According to CHGNet 0.3.0 (machine-learned potential), ThPt2Si2 [P4/nmm, no. 129] ((001) biaxial strain, ε_∥ = -3%, ε_⊥ = 0) (remark: without LO-TO splitting) has a maximum zone-center phonon frequency (no LO-TO splitting) of 336 cm-1. At the CHGNet 0.3.0 (machine-learned potential) level, Cu3Au-type TaIr3 (+1.5% isotropic strain within the (001) plane) (remark: without LO-TO splitting) shows a maximum zone-center phonon frequency (no LO-TO splitting) of 100 cm-1. According to DFT (r2SCAN), InGaPAs [R3m] (remark: without LO-TO splitting) has a maximum zone-center phonon frequency (no LO-TO splitting) of 323 cm-1. At the PET-OMat-S (machine-learned potential) level, CuInB2C2 [P-3m1] (remark: without LO-TO splitting) shows a maximum zone-center phonon frequency (no LO-TO splitting) of 1026 cm-1.